Computed values

Ir5CoFe2 (I4/mmm, No. 139)
functional: r2SCAN
d_NN(Co–Ir): 2.66 Å
d_NN(Fe–Ir): 2.66 Å
d_NN(Ir–Ir): 2.66 Å